Calculated properties

NbTaAu2Ag4Se4S4 (space group No. 25) | GGA-PBEsol | formation energy: -0.4 eV per atom
CuPdCo (space group No. 44) | DFT-LDA | formation energy: 0.1 eV per atom
Al2Zn3Se6 (space group No. 146) | GGA-PBEsol | formation energy: -0.7 eV per atom
ZnTlNaS2 (space group No. 12) | GGA-PBEsol | formation energy: -0.7 eV per atom